Simulation summary

[LDA] TiZn2Sb (titanium zinc antimonide) (P4/mmm, No. 123): calculated E_gap = 0.00 eV
[HSE06] BaIn2O4 (barium indium oxide) (I41/amd, No. 141) (remark: doubtful): hole effective mass m_h* harmonically averaged over directions = 2.363 m_0
[SevenNet-0 (machine-learned potential)] Gd-In compound Gd5In (P4/mmm, No. 123): isotropic shear modulus μ (Hill approximation) = 6.78 GPa, isotropic Young's modulus in the Voigt–Reuss–Hill (VRH) scheme = 19.23 GPa, elastic stiffness coefficient c11 = 45.89 GPa, elastic stiffness coefficient c12 = 36.36 GPa, elastic stiffness coefficient c13 = 35.24 GPa, elastic stiffness coefficient c33 = 43.81 GPa
[HSE06] ZnHfN2 (zinc hafnium nitride) (P3m1, No. 156), under uniaxial strain of +1.5% in the [0001] direction: calculated minimum vertical band gap = 3.500 eV